DFT results

We ran r2SCAN meta-GGA on Au substituting for Zn in Ca2Mg3Zn (R-3m) (1 in 4) and found that its substitution energy is -1.2 eV.
We ran r2SCAN meta-GGA on CsCdAs (P4/nmm) and found that its volume is 32 Å³/atom.
When the cadmium(II) telluride (100) surface (P4_2/mnm) (11.9-Å-thick slab) is calculated with HSE06 hybrid DFT, the electron affinity is 3.8 eV. In the lab, CdTe (zinc blende, F-43m) shows an electron affinity of 4.3 eV.
When Cd substituting for Nb (site 2 of 2) in NbPt3 (P21/m) (1 in 8) is calculated with HSE06 hybrid DFT, the substitution energy is 2.1 eV.
When Cu4Mg2SiGeSe7S (Pm) is calculated with PET-OMAD-S+D3(BJ) (machine-learned potential), the formation energy is -0.5 eV/atom.
When the (10-10) surface of Zr3Au3Cu2 (P-62m) (17.8 Å film) is calculated with SOGGA (remark: doubtful: it includes the strain energy of another functional's geometry), the surface energy is 1.9 J/m2.
When the MgPd2As (100) surface (Cmcm) (8.3-Å-thick slab) is calculated with r2SCAN meta-GGA, the surface energy is 1.0 J/m2.
When the Cd3ZnS4 (11-20) surface (R3m) (4.0-Å-thick slab) is calculated with HSE06 hybrid DFT, the electron affinity is 3.4 eV.
When the Sc4FeRh3 (100) surface (I4/mmm) (6.7-Å-thick slab) is calculated with r2SCAN meta-GGA, the density of states within about 0.2 eV of the Fermi level is 0.709 states/eV per atom, the spin polarisation near the Fermi level is -23.45 % and the largest spin moment on one atom is 2.828 μB.
We ran DFT (PBEsol) on BaSrNi2O6 (P-6m2) and found that its formation energy is -1.8 eV/atom.
When the neutral V(Ge) defect (4-fold site) in NiNbGe2 (P4/nmm) (32-atom cell, chemical potentials of the pure elements) is calculated with DFT (PBEsol), the formation energy is 2.9 eV.
When the Fe(Co) defect in CoPd2Al3 (P4/mmm) (1 of 4 replaced) is calculated with DFT (PBEsol), the substitution energy is 0.3 eV.
When the Au7Ag5 (010) surface (C2/m) (8.6-Å-thick slab) is calculated with r2SCAN meta-GGA, the surface energy is 1.1 J/m2.
We ran OFR2 on In7FeP8 (P-4m2) (two widely spaced dopants) (remark: doubtful: it includes the strain energy of another functional's geometry) and found that its interaction energy of the pair (negative for attraction) is 0.072 eV.
When the neutral Ir(Au) defect in ScIrAu2 (P4/mmm) (32-atom cell, chemical potentials of the pure elements) is calculated with r2SCAN+SOC (remark: doubtful: it includes the strain energy of another functional's geometry), the formation energy is 0.0 eV.
When the neutral In(i) defect in In5GaSe3S3 (P1) (36-atom cell, chemical potentials of the pure elements) is calculated with rev-vdW-DF2 (remark: doubtful: it includes the strain energy of another functional's geometry), the formation energy is 1.4 eV.
We ran DFT (PBEsol) on a (110) film of Ag3Al7 (approx. thickness: 12 Å, orientation: {551} (parent cubic basis), substitution: In for outermost Al) and found that its mean distance to the nearest neighbour is 2.745 Å, its height between the outermost atoms is 11.53 Å and its distance from a replaced site to the nearest atom of the rest of the film is 2.924 Å.
We ran r2SCAN meta-GGA on the MgScNi (001) surface (Cmcm) (7.5-Å-thick slab) and found that its mean distance to the nearest neighbour is 2.558 Å, its distance between the film's outermost nuclei is 5.764 Å and its shortest distance between two atoms is 2.440 Å.
We ran HISS on the (001) surface of AgAsS (Pnma) (5.9 Å film) and found that its calculated band gap is 0.0 eV.
We ran r2SCAN+rVV10 on the Nb8Mn (100) surface (I4/mmm) (9.7-Å-thick slab) and found that its surface energy is 2.7 J/m2.
We ran r2SCAN meta-GGA on the Ga5Ge (010) surface (Cmmm) (17.9-Å-thick slab) and found that its work function is 4.4 eV.
When Hg3Zn2SeTe4 (Imm2) is calculated with HSE06 hybrid DFT, the calculated smallest direct gap is 0.538 eV.
We ran MACE-MPA-0 (machine-learned potential) on Cs4AcY3Te8 (C2/m) and found that its transverse speed of sound in a polycrystal is 1.707 km/s and its elastic Debye temperature is 162.6 K.
When chalcopyrite CuGaS2 (I-42d) is calculated with HSE06 hybrid DFT, the calculated widest gap near the Fermi level is 2.185 eV and the calculated gap between filled and empty levels is 2.185 eV. When it is measured, the band gap is 2.5 eV (chalcopyrite).
When the neutral V(Mg) defect (site 2 of 3) in Mg3Cd3Zn2O8 (Amm2) (periodic cell with 32 atoms) is calculated with r2SCAN meta-GGA, the mean outward shift of the defect site's first shell of neighbours is 0.209 Å and the largest shift of a host atom is 0.510 Å.
When the Mn(Hf) defect in dihafnium sulfide (P6_3/mmc) (1 of 16 replaced) is calculated with r2SCAN+rVV10, the density of states within about 0.4 eV of the Fermi level is 0.328 states/eV per atom, the spin polarisation near the Fermi level is 3.22 %, the net spin moment of the cell is 4.48 μB and the largest spin moment on one atom is 4.125 μB.
When the (10-11) surface of Ba4Zn2In (R-3m) (4.9 Å film) is calculated with r2SCAN meta-GGA, the work function is 2.0 eV.
We ran r2SCAN meta-GGA on the (100) surface of Au2In2Bi (Cmc21) (8.6 Å film) and found that its work function is 4.3 eV.
We ran r2SCAN+D3(BJ) on W2Mo3S6Se4 (Cm) and found that its lattice constant a is 15.78 Å, its lattice constant b is 3.223 Å and its lattice constant c is 11.20 Å.
When MnPdNi4 (P4mm) is calculated with r2SCAN meta-GGA, the elastic constant C13 is 168.6 GPa, the elastic constant C33 is 223.7 GPa, the elastic constant C44 is 115.1 GPa, the largest spin moment on one atom is 3.887 μB, the Poisson's ratio (Hill average) is 0.325 and the longitudinal speed of sound in a polycrystal is 5.540 km/s.
We ran HSE06+D3(BJ) on the Pt(Ta) defect (13-fold site) in Ta2Se (P4/nmm) (1 of 16 replaced) and found that its density of states within about 0.4 eV of the Fermi level is 0.369 states/eV per atom.
We ran DFT (PBEsol) on the neutral V(Mg) defect in MgY3Ag4 (P4/mmm) (32-atom cell, chemical potentials of the pure elements) and found that its formation energy is 1.9 eV.